Crystal	Case	Functional	Remark	Result
amorphous SiO2 with 4.1 OH per nm²	reaction WF6 → WF5* + F* at a full inhibitor layer of acetic acid (bound by AcOH + OH* → C2H3O2* + H2O; 3.4 per nm²), 1.45 nm² cell	rev-vdW-DF2//r2SCAN+rVV10	not checked against measurements; one patch of a glass that a learned potential made; the slab has a lower form	ETS − E(separated reactants) 0.91 eV; energy barrier with respect to the adsorbed state 1.23 eV; shift of the transition-state energy by the inhibitor, inhibited less uninhibited surface, each at its best site 0.37 eV
a-Si3N4 with an areal density of 4.3 per nm² for NH2 and 4.3 per nm² for NH	reaction N-H* + Ru(C6H6)(chd) → N-Ru(C6H6)(chd·H)* (Ru(C6H6)(chd) = (benzene)(1,3-cyclohexadiene)ruthenium) at a full inhibitor layer of acetic acid (bound by AcOH + NH2* → C2H3O2* + NH3; 4.3 per nm²), less one molecule per cell,, 1.16 nm² cell	rev-vdW-DF2//r2SCAN+rVV10	not checked against measurements; a spectator ligand has slipped on or left its metal; its edge-sharing tetrahedra may be unusually reactive; one patch of a glass that a learned potential made; the slab has a lower form	ETS − E(separated reactants) 1.34 eV; energy barrier with respect to the adsorbed state 2.06 eV; shift of the transition-state energy by the inhibitor, inhibited less uninhibited surface, each at its best site 0.39 eV; reaction energy to the adsorbed products, relative to the separated reactants 0.54 eV
Ru (0001), bare	reaction [C6H17N2Si]* + Ru(dmpd)2 → dmpd* + [C6H17N2Si]Ru(dmpd)* (Ru(dmpd)2 = bis(2,4-dimethylpentadienyl)ruthenium) at a full inhibitor layer of bis(dimethylamino)dimethylsilane (bound by SiMe2(NMe2)2 → SiC6H17N2* + ½ H2; 1.9 per nm²), 1.57 nm² cell	r2SCAN+rVV10	not checked against measurements; from a constrained structure, not a true saddle	ETS − E(separated reactants) 2.96 eV; energy barrier with respect to the adsorbed state 3.76 eV